PBEsol predicts that orthorhombic ordered HfSi0.5Ge0.5O4 (#65) (1/1 superlattice) has a CBM effective mass of 0.41 m₀.